First-principles data

Calculations on C11H9CuIN3O (space group P-1, no. 2) with r2SCAN+rVV10 yield a stiffness matrix element C45 of -1.6 GPa, a stiffness matrix element C46 of 0.5 GPa and a stiffness matrix element C56 of -3.0 GPa.
With DFT (r2SCAN), we obtain for F5IRb2 (space group P-1, no. 2) an average partial charge on rubidium by Bader partitioning of 0.91 e, an average partial charge on iodine by Bader partitioning of 1.90 e and an average partial charge on fluorine by Bader partitioning of -0.74 e.
With DFT (r2SCAN), we obtain for Ba2F6Hg (space group Immm, no. 71) a m_e* along a of 0.69 mₑ, a m_e*[010] of 0.88 mₑ and an electron mass parallel to the c-axis of 1.0 mₑ.
Calculations on LaNbSn3 (space group P63/mmc, no. 194) with DFT (r2SCAN) yield a V/N of 26.0 Å3/atom.
Calculations on La2Ir12P7 (space group P-6) with DFT (r2SCAN) yield an average partial charge on lanthanum by Bader partitioning of 1.61 e, an average partial charge on iridium by Bader partitioning of -0.30 e and an average partial charge on phosphorus by Bader partitioning of 0.06 e.
Calculations on NiPtSr (space group P63/mmc, no. 194) with DFT (r2SCAN) yield a mean Sr Bader volume of 18.3 Å³, a mean Ni Bader volume of 17.7 Å³ and a mean Pt Bader volume of 28.8 Å³.
With r2SCAN+rVV10, we obtain for AsHK4 (space group C2/c, no. 15) a DOS effective mass m_d* of the conduction band of 1.2 mₑ, an effective density of states at the conduction band edge at 300 K of 3.5e+19 cm^-3, an energy separation to the next conduction band of 0.59 eV, a hole mass of 3.5 mₑ, a m_dh* of 7.3 mₑ and an effective density of states in the valence band at 300 K of 5e+20 cm^-3.
With DFT (r2SCAN), we obtain for Ni5Pt4Au (space group P4/mmm) an imaginary dielectric function ε_2 (interband only) at 0.5 eV of 92, an imaginary dielectric function ε_2 (interband only) at 0.75 eV of 52, an imaginary dielectric function ε_2 (interband only) at 1 eV of 40, an imaginary dielectric function ε_2 (interband only) at 1.25 eV of 34, an imaginary dielectric function ε_2 (interband only) at 1.5 eV of 31 and an imaginary dielectric function ε_2 (interband only) at 2 eV of 19.
Calculations on CrTi5(PO4)6 (space group P1) with r2SCAN+U yield an average partial charge on chromium by Bader partitioning of 2.01 e, an average partial charge on titanium by Bader partitioning of 2.15 e, an average partial charge on phosphorus by Bader partitioning of 3.91 e and an average partial charge on oxygen by Bader partitioning of -1.51 e.
Calculations on Ca2InPt3Si4 (space group P-4m2, no. 115) with DFT (r2SCAN) yield a plasma energy of 5.23 eV, a root-mean-square Fermi velocity of 7.56 ×10⁵ m/s, a product of resistivity and mean free path of 14.0 ×10⁻¹⁶ Ω m², a lowest Drude plasma frequency of 4.18 eV, a maximum Drude plasma frequency of 5.68 eV and a ρλ product along the best axis of 12.3 ×10⁻¹⁶ Ω m².
Calculations on Ag2MnCl4 (space group I-42m) with r2SCAN+U+rVV10 yield an effective mass of holes in the a–b plane of 4.5 mₑ and a m_h* (∥ c) of 2.6 mₑ.
Calculations on AgSTeY (space group P21, no. 4) with r2SCAN+rVV10 yield an average partial charge on silver by Bader partitioning of 0.21 e, an average partial charge on yttrium by Bader partitioning of 1.96 e, an average partial charge on tellurium by Bader partitioning of -0.94 e and an average partial charge on sulfur by Bader partitioning of -1.23 e.